First-principles data

We ran r2SCAN meta-GGA on a neutral vacancy on the palladium sublattice (site 2 of 2) in tetragonal Pd6ZnPb (space group P4/mmm) (supercell size: 32 atoms) and found that its mean outward shift of the defect site's first shell of neighbours is -0.030 Å and its largest shift of a host atom is 0.105 Å.
When neutral lead on the sulfur site in rock-salt PbS (supercell size: 54 atoms) is calculated with DFT (PBEsol), the mean outward shift of the defect site's first shell of neighbours is 0.115 Å and the largest shift of a host atom is 0.115 Å.
When a neutral vacancy on the chromium sublattice (8-fold site) in rhombohedral Cr2Te3 (space group R-3) (supercell size: 30 atoms) is calculated with DFT-LDA, the mean outward shift of the defect site's first shell of neighbours is -0.006 Å and the largest shift of a host atom is 0.073 Å.
When a neutral vacancy on the sodium sublattice in rhombohedral ordered Na0.5Li0.5Ta0.5Nb0.5O3 (space group R3) (supercell size: 40 atoms) is calculated with DFT (PBEsol), the mean outward shift of the defect site's first shell of neighbours is 0.064 Å and the largest shift of a host atom is 0.086 Å.
When a neutral vacancy on the silicon sublattice in monoclinic SiGe2N4 (space group P21/m) (supercell size: 28 atoms) is calculated with DFT (PBEsol), the mean outward shift of the defect site's first shell of neighbours is 0.061 Å and the largest shift of a host atom is 0.180 Å.
When a neutral Zn-on-Mg antisite in MgZn2O3 (space group P21) (24-atom cell) is calculated with r2SCAN meta-GGA, the mean outward shift of the defect site's first shell of neighbours is 0.017 Å and the largest shift of a host atom is 0.027 Å.
We ran DFT (PBE) on neutral selenium on the lead site in rock-salt PbSe (supercell size: 32 atoms) and found that its mean outward shift of the defect site's first shell of neighbours is -0.054 Å and its largest shift of a host atom is 0.054 Å.
We ran r²SCAN+D3(BJ) on a neutral vacancy on the hafnium sublattice in monoclinic Hf2TiS6 (space group C2/m) (supercell size: 27 atoms) and found that its mean outward shift of the defect site's first shell of neighbours is -0.074 Å and its largest shift of a host atom is 0.196 Å.
We ran DFT (PBEsol) on neutral silicon on the germanium site (site 2 of 2) in monoclinic GeSi2N4 (space group Pm) (supercell size: 28 atoms) and found that its mean outward shift of the defect site's first shell of neighbours is -0.073 Å and its largest shift of a host atom is 0.081 Å.
When a neutral vacancy on the hafnium sublattice in AlB2-type HfB2 (supercell size: 24 atoms) is calculated with r2SCAN meta-GGA, the mean outward shift of the defect site's first shell of neighbours is -0.006 Å and the largest shift of a host atom is 0.019 Å.
When a neutral N vacancy (next to 3 Ta and 1 W) in TaWN2 (space group P3m1) (under +0.8% of biaxial strain in the (0001) plane, 32-atom cell) is calculated with DFT (PBE), the mean outward shift of the defect site's first shell of neighbours is 0.184 Å and the largest shift of a host atom is 0.837 Å.
We ran DFT (PBE) on a neutral vacancy on the oxygen sublattice (next to 1 Cd and 2 Sn) in monoclinic CdSnO3 (space group C2/m) (supercell size: 30 atoms) and found that its mean outward shift of the defect site's first shell of neighbours is -0.147 Å and its largest shift of a host atom is 0.476 Å.
We ran PBE+D3(BJ) on a neutral vacancy on the tellurium sublattice in trigonal ZrTe2 (space group P-3m1) (supercell size: 27 atoms) and found that its mean outward shift of the defect site's first shell of neighbours is 0.263 Å and its largest shift of a host atom is 0.267 Å.
When neutral magnesium on the titanium site in rhombohedral Mg2TiGeO6 (space group R3) (supercell size: 40 atoms) is calculated with DFT (PBE), the mean outward shift of the defect site's first shell of neighbours is 0.082 Å and the largest shift of a host atom is 0.112 Å.
When neutral selenium on the tellurium site in trigonal ordered PtSSe0.5Te0.5 (space group P3m1) (supercell size: 24 atoms) is calculated with rev-vdW-DF2, the mean outward shift of the defect site's first shell of neighbours is -0.027 Å and the largest shift of a host atom is 0.100 Å.
We ran DFT (PBE) on neutral bromine on the arsenic site (site 2 of 2) in rhombohedral Cu6As2P3Br3 (space group R3) (supercell size: 28 atoms) and found that its mean outward shift of the defect site's first shell of neighbours is 0.159 Å and its largest shift of a host atom is 0.903 Å.